Bi7 La3, film, in (010) orientation,, ≈13 Å thick, Bi → Sn substitution at the outermost Bi sites by HSE06 -> computed band gap E$_g$ 0.00 eV
Ir2Pt, (010) film, about 12 Å thick, with Co for the outermost Ir by PBEsol+DMFT -> maximum dynamically screened moment of a d shell in the paramagnetic state 1.305 μB, largest instantaneous d-shell magnetic moment 1.804 μB, quasiparticle mass enhancement 2.129
Sb3 Sn1 Te6 (Cm), ultrathin sheet, 1 ML by SOGGA (remark: doubtful: it includes the strain energy of another functional's geometry) -> formation energy -0.08 eV per atom
In3GaNAs3 (Cm), (010) surface, 10.1 Å film by PBEsol -> computed band gap E$_g$ 0.44 eV
C1 Sc1 Sn1 Zr1 (P$\bar{3}$m1), V$_\text{C}$[0] (next to 6 Zr), supercell size: 32 atoms, reference: pure elements by r²SCAN -> energy of formation 3.36 eV
Ca3LaZn8 (P3), neutral Zn vacancy (site 3 of 4), 36-atom cell by r²SCAN -> DOS near E$_F$ (about ±0.4 eV) 0.466 states/eV per atom
Cd7S4Se2Te (R3m), neutral S-on-Se antisite (site 2 of 2), 42-atom cell, from the pure elements by r2SCAN+rVV10 (remark: doubtful: it includes the strain energy of another functional's geometry) -> energy of formation -0.19 eV
Al3 B2 N4 P1 (Imm2) by TM -> DOS near E$_F$ (about ±0.4 eV) 0.086 states/eV per atom
Al1 B2, film, in (11$\bar{2}$0) orientation,, ≈8 Å thick, Al → Sc substitution at the outermost Al sites by MS-PBEl -> DOS near E$_F$ (about ±0.2 eV) 0.227 states/eV per atom
Al2 Ir1 Ti1, film, in (100) orientation,, film thickness ~8 Å by r²SCAN -> DOS near E$_F$ (about ±0.2 eV) 0.443 states/eV per atom
N1 V2 Zn1 (R$\bar{3}$m), v$_\text{Zn}$[0], 28-atom simulation cell by r²SCAN -> average outward displacement of the defect's nearest neighbors -0.019 angstrom, max. displacement of host atoms 0.031 angstrom
Cu2 Ga7 Sr3 (C2/m), Zn$_\text{Cu}$, 1 in every 6 substituted by r²SCAN -> ΔE$_{sub}$ -0.02 eV